Q: What does r2SCAN ΔSCF give for Ti on Si's site next to interstitial O in 4H-SiC (space group P63mc) (4H polytype, charge -2, on the Si site with 4 C at 1.88 to 1.89 Å, atom: Ti with 1 O at 1.90 Å and 4 C at 2.06 to 2.11 Å, part of the defect) (remark: such values missed their lab check, which had only other elements)?
A: The core-level Ti 2p binding-energy shift (relative to Ti on Si's site at charge 0) is -0.84 eV, the initial-state part of the Ti 2p shift (relative to Ti on Si's site at charge 0) is -0.78 eV and the final-state (screening) part of the Ti 2p shift (relative to Ti on Si's site at charge 0) is -0.06 eV.

Task: estimate the r2SCAN ΔSCF result for a Ti atom (bonded to 5 N at 2.02 to 2.17 Å and 1 O at 2.15 Å; bonded to the added O; 4.4 Å into the electrode from the electrode's other outer plane) at O on N's site (4.4 Å into the electrode from the electrode's outer plane) in a stack of monoclinic HfO2(010) between TiN(001) electrodes with 7.5 more O per nm² (remark: atoms' shifts narrowly missed their lab check; one small model of the interface).
Answer: core-level Ti 2p binding-energy shift (relative to the same atom without the defect) 0.06 eV